Calculated properties

Calculations on GaY2BBi4 (P3m1) with DFT (PBE) yield a theoretical density of 6.540 g/cc, an average nearest-neighbor distance ⟨dNN⟩ of 2.750 Å, a lattice parameter along the a axis of 4.439 Å, a lattice constant c of 16.28 Å and a mean Y-site bond distance (CN = 4) of 3.025 Å.
Calculations on iron cobalt platinum boride (FeCoPt2B4) (Pm) with DFT-LDA yield a theoretical density of 12.54 g/cc, an average nearest-neighbor distance ⟨dNN⟩ of 1.945 Å, a lattice parameter along the a axis of 3.816 Å, a b lattice parameter of 3.019 Å, a lattice constant c of 6.300 Å and a cell angle beta (conventional cell) of 90.13 degrees.
Calculations on CsKPtCl3Br3 (R3m) with DFT (PBE) yield a theoretical density of 3.954 g/cc, an average nearest-neighbor distance ⟨dNN⟩ of 2.684 Å, a lattice parameter along the a axis of 7.484 Å, a lattice constant c of 18.52 Å and a mean K-site bond distance (CN = 12) of 3.771 Å.
Calculations on niobium tin sulfide (NbSnS4) (C2/m) with rev-vdW-DF2 yield a theoretical density of 4.354 g/cc, an average nearest-neighbor distance ⟨dNN⟩ of 2.500 Å, a lattice parameter along the a axis of 13.00 Å, a b lattice parameter of 3.541 Å, a lattice constant c of 6.485 Å and a cell angle beta (conventional cell) of 119.7 degrees.
Calculations on indium gallium aluminum nitride (InGaAl2N4) (I-42m) with DFT (PBE) yield a theoretical density of 5.049 g/cc and an average nearest-neighbor distance ⟨dNN⟩ of 1.959 Å.
With DFT (PBEsol), we obtain for MnPdTi2O6 (R3) a theoretical density of 5.504 g/cc, an average nearest-neighbor distance ⟨dNN⟩ of 1.930 Å, a lattice parameter along the a axis of 5.094 Å, a lattice constant c of 14.22 Å and a mean Pd-site bond distance (CN = 6) of 2.206 Å.
With DFT (PBEsol), we obtain for Pb2CGe (R3m) a theoretical density of 8.424 g/cc, an average nearest-neighbor distance ⟨dNN⟩ of 2.408 Å, a lattice parameter along the a axis of 4.043 Å, a lattice constant c of 20.85 Å and a mean distance between the Pb site and its first-shell neighbors of 2.386 Å.
Calculations on Ba3SiSe (P3m1) with DFT (PBE) yield a theoretical density of 4.322 g/cc, an average nearest-neighbor distance ⟨dNN⟩ of 3.285 Å and a lattice parameter along the a axis of 5.167 Å.
Calculations on indium gallium aluminum antimonide (In2GaAl2Sb5) (Cm) with DFT (PBEsol) yield a theoretical density of 5.125 g/cc, an average nearest-neighbor distance ⟨dNN⟩ of 2.691 Å, a lattice parameter along the a axis of 14.76 Å, a b lattice parameter of 4.453 Å, a lattice constant c of 10.90 Å and a cell angle beta (conventional cell) of 119.5 degrees.
Calculations on WTe3O12 (Pmm2) with rVV10 yield a theoretical density of 6.376 g/cc, an average nearest-neighbor distance ⟨dNN⟩ of 1.901 Å, a lattice parameter along the a axis of 3.808 Å, a b lattice parameter of 3.871 Å, a lattice constant c of 13.40 Å and a mean Te-site bond distance (CN = 5) of 1.976 Å.
Calculations on lanthanum lutetium aluminum oxide (LaLuAl2O6) (I-42m) with DFT (PBE) yield a theoretical density of 7.271 g/cc, an average nearest-neighbor distance ⟨dNN⟩ of 2.002 Å, a lattice parameter along the a axis of 5.293 Å, a lattice constant c of 7.563 Å and a mean Lu-site bond distance (CN = 4) of 2.281 Å.
With DFT (PBE), we obtain for cesium mercury bromide (CsHgBr3) (I4/mcm) (under an applied pressure of 0.5 GPa) a theoretical density of 5.325 g/cc, an average nearest-neighbor distance ⟨dNN⟩ of 3.012 Å and a shortest Hg nearest-neighbor distance of 2.821 Å.
With PBE+D3(BJ), we obtain for tungsten molybdenum selenide (W3MoSe8) (P63/mmc) a theoretical density of 8.921 g/cc, an average nearest-neighbor distance ⟨dNN⟩ of 2.533 Å, a lattice parameter along the a axis of 6.562 Å and a lattice constant c of 12.77 Å.
Calculations on cadmium mercury sulfide (CdHgS2) (Ima2) with DFT (PBEsol) yield a theoretical density of 6.237 g/cc, an average nearest-neighbor distance ⟨dNN⟩ of 2.528 Å, a lattice parameter along the a axis of 8.282 Å, a b lattice parameter of 8.276 Å and a lattice constant c of 11.72 Å.
With PBE+D3(BJ), we obtain for Cd2AsCl (P3m1) a theoretical density of 4.766 g/cc, an average nearest-neighbor distance ⟨dNN⟩ of 2.620 Å, a lattice parameter along the a axis of 4.462 Å, a lattice constant c of 6.774 Å and a mean Cl-site bond distance (CN = 3) of 2.792 Å.
Calculations on Ga4TeSe2S (Cm) with DFT (PBE) yield a theoretical density of 4.872 g/cc, an average nearest-neighbor distance ⟨dNN⟩ of 2.552 Å, a lattice parameter along the a axis of 11.07 Å, a b lattice parameter of 6.368 Å, a lattice constant c of 7.865 Å and a cell angle beta (conventional cell) of 132.8 degrees.